* ScNiAl2 (Cmcm), (001) surface, 10.0 Å film: DFT-PBEsol electronic density of states near the Fermi level (within about 0.2 eV) 0.655 states/eV per atom
* monoclinic SnAgAu4 (C2/m): DFT-PBEsol electronic density of states near the Fermi level (within about 0.2 eV) 0.242 states/eV per atom
* Pd2Ge3 (Pnma), (001) surface, 12.6 Å film: vdW-DF2 electronic density of states near the Fermi level (within about 0.2 eV) 0.366 states/eV per atom
* tetragonal Fe2SrP2 (I4/mmm), (101) slab, slab thickness = 3.6 Å: DFT-PBEsol electronic density of states near the Fermi level (within about 0.2 eV) 0.845 states/eV per atom, spin polarization near EF -68.39 %, largest atomic spin magnetic moment 1.763 μB
* SrCa5Mg4 (P4/mmm), (110) surface, 11.1 Å film: r2SCAN+SOC electronic density of states near the Fermi level (within about 0.2 eV) 1.008 states/eV per atom
* Ti2RuRh (Fm-3m): DFT-PBEsol electronic density of states near the Fermi level (within about 0.2 eV) 0.913 states/eV per atom, Fermi velocity averaged over the Fermi surface 3.294 10⁵ m/s
* hexagonal BiIn (P-6m2): optPBE-vdW electronic density of states near the Fermi level (within about 0.2 eV) 0.527 states/eV per atom, Fermi velocity averaged over the Fermi surface 10.23 10⁵ m/s
* rhombohedral Ta2BSe2 (R-3m): DFT (r2SCAN) electronic density of states near the Fermi level (within about 0.2 eV) 0.301 states/eV per atom
* tetragonal In4AuPd (P4/mmm), (101) slab, slab thickness = 11.1 Å: r2SCAN+D3(BJ)-ATM electronic density of states near the Fermi level (within about 0.2 eV) 0.461 states/eV per atom
* tetragonal AlFe2Ti3 (P4/mmm), (101) slab, slab thickness = 8.3 Å: DFT-PBEsol electronic density of states near the Fermi level (within about 0.2 eV) 0.797 states/eV per atom
* tetragonal GaPt2CaSi (P4/nmm): DFT (r2SCAN) electronic density of states near the Fermi level (within about 0.2 eV) 0.524 states/eV per atom
* triclinic Al2ZnAu8 (P-1), (001) slab, slab thickness = 13.2 Å: SOGGA electronic density of states near the Fermi level (within about 0.2 eV) 0.302 states/eV per atom
* tetragonal Ga2Sc2La (I4/mmm): hybrid DFT (HSE06) electronic density of states near the Fermi level (within about 0.2 eV) 0.506 states/eV per atom
* orthorhombic GdSi (Pnma), (010) slab, slab thickness = 5.8 Å: PBEsol+U electronic density of states near the Fermi level (within about 0.2 eV) 0.558 states/eV per atom, spin polarization near EF 63.11 %, largest atomic spin magnetic moment 7.020 μB
* tetragonal Cr4V5 (I4/mmm), (110) slab, slab thickness = 12.3 Å: mBEEF electronic density of states near the Fermi level (within about 0.2 eV) 0.994 states/eV per atom
* Mg2Ir2Al (Immm), (010) surface, 5.6 Å film: hybrid DFT (HSE06) (remark: doubtful) electronic density of states near the Fermi level (within about 0.2 eV) 0.205 states/eV per atom